formula  symmetry  case  theory  remark  result
triclinic Ca<sub>2</sub>Li<sub>3</sub>Pt<sub>3</sub>Sr<sub>4</sub>  P1, triclinic  -  hybrid DFT (HSE06)  -  D(E) averaged from about 0.4 eV below to about 0.4 eV above E<sub>F</sub> 0.483 states/eV per atom; mixing enthalpy with respect to R3m Sr<sub>2</sub>PtLi and R3m Ca<sub>2</sub>PtLi 0.682 meV per atom
S<sub>2</sub>Se<sub>4</sub>Zr<sub>3</sub>  -  atomically thin sheet  mBEEF  -  valence band maximum below the vacuum level 6.39 eV
orthorhombic AgCu<sub>2</sub>GaS<sub>4</sub>  Pmn2<sub>1</sub>, orthorhombic  -  hybrid DFT (HSE06)  -  theoretical bandgap 0.00 eV
tetragonal Al<sub>4</sub>Cr<sub>3</sub>  I4/mmm, tetragonal  -  DFT (PBEsol)  without LO-TO splitting  top zone-centre optical mode 402 cm-1
orthorhombic Si<sub>3</sub>Ta<sub>5</sub>  Fmmm, orthorhombic  Fe at the Si position (10-fold site), 1 out of 12  DFT (PBEsol)  -  D(E) averaged from about 0.4 eV below to about 0.4 eV above E<sub>F</sub> 0.420 states/eV per atom; spin polarization P close to the Fermi level -10.46 %; net μ<sub>spin</sub> per cell 2.044 Bohr magnetons; largest on-site spin moment 1.631 Bohr magnetons
L12 CrPt<sub>3</sub>  -  (311) facet, thickness t = 3.5 Å  DFT (r2SCAN)  doubtful: it includes the strain energy of another functional's geometry  surface energy σ 2.09 J/m²
orthorhombic NTi<sub>2</sub>Zr  Cmmm, orthorhombic  Hf at the Ti position, 1 out of 18  DFT (PBEsol)  -  D(E) averaged from about 0.4 eV below to about 0.4 eV above E<sub>F</sub> 0.598 states/eV per atom
Ge<sub>2</sub>S<sub>3</sub>Se<sub>5</sub>Sn<sub>2</sub>  -  atomically thin sheet  DFT (PBEsol)  doubtful  valence band maximum below the vacuum level 6.02 eV
monoclinic Cd<sub>4</sub>SSe<sub>3</sub>TeZn  C2, monoclinic  -  Stillinger-Weber (force field)  -  shear modulus (VRH average) 30.68 GPa; Young's modulus E in the Hill approximation 77.86 GPa; highest Γ-point phonon frequency of the simulation cell 365.8 cm-1; mixing enthalpy with respect to Imm2 Cd<sub>4</sub>ZnSTe<sub>4</sub> and Imm2 Cd<sub>4</sub>ZnSSe<sub>4</sub> 8.065 meV per atom; ν<sub>VRH</sub> 0.269; longitudinal sound velocity v<sub>l</sub> (polycrystalline) 4.180 km/s
hexagonal As<sub>2</sub>La<sub>2</sub>Rh  P6<sub>3</sub>/mmc, hexagonal  (10-10) facet, thickness t = 11.0 Å  hybrid DFT (HSE06)  doubtful: it includes the strain energy of another functional's geometry  surface energy σ 1.24 J/m²
BiSbV2O8  I-4  -  hybrid DFT (HSE06)  -  atomic volume 12.3 Å³ per atom
hexagonal Ge<sub>4</sub>Zr<sub>5</sub>  P6<sub>3</sub>/mcm, hexagonal  Sc at the Zr position (8-fold site), 1 out of 20  DFT (r2SCAN)  -  D(E) averaged from about 0.4 eV below to about 0.4 eV above E<sub>F</sub> 0.531 states/eV per atom